Computed values

Mo3C2H (space group P6_3/mmc)
functional: r²SCAN
total magnetic moment per atom: 0.0 μB/atom

ZrC2N4 (space group R3c)
functional: r2SCAN+rVV10
total magnetic moment per atom: 0.0 μB/atom

Li3Be2(PO4)F4 (space group I-4)
functional: r²SCAN
total magnetic moment per atom: 0.0 μB/atom

Ba3HfO5 (space group P4/ncc)
functional: r²SCAN
total magnetic moment per atom: 0.0 μB/atom

Li5RuO4 (space group C2/m)
functional: r²SCAN
total magnetic moment per atom: 0.0 μB/atom

MoTcP2 (space group P-6m2)
functional: GGA-PBEsol
total magnetic moment per atom: 0.0 μB/atom

CoSO4 (space group Pnma)
functional: r2SCANh
total magnetic moment per atom: 0.0 μB/atom

InAsSe3 (space group R-3m)
functional: r2SCAN+rVV10
total magnetic moment per atom: 0.0 μB/atom

Cs2LaF5 (space group Cmcm)
functional: PBE0
total magnetic moment per atom: 0.0 μB/atom

MgHfO2(OH)2 (space group P21/c)
functional: r2SCAN+rVV10
total magnetic moment per atom: 0.0 μB/atom

NiMo2O4 (space group Cc)
functional: r2SCAN+U
total magnetic moment per atom: 0.0 μB/atom

TcClF3 (space group P2_1/c)
functional: r2SCAN+rVV10
total magnetic moment per atom: 0.0 μB/atom

Sr6Ge (space group Pm)
functional: r²SCAN
total magnetic moment per atom: 0.0 μB/atom

Y2Ge3N4 (space group Pma2)
functional: r²SCAN
total magnetic moment per atom: 0.0 μB/atom

Fe6WO12 (space group R-3)
functional: r²SCAN
total magnetic moment per atom: 0.0 μB/atom

ZrTa2Zn (space group Pmma)
functional: r²SCAN
total magnetic moment per atom: 0.0 μB/atom